{"formula": "Ge2SeS", "sg": "R3m", "xc": "r2SCAN+rVV10 shifted to the HSE06 gap", "refractive index in the long-wavelength limit": 2.96, "high-frequency dielectric constant": 8.79, "real part of the complex refractive index at 589 nm": 3.42, "optical birefringence (λ → ∞)": 0.139, "birefringence value (Δn) at λ = 589 nm": 0.023, "E_onset (direct absorption, α = 1/μm) [eV]": 1.79}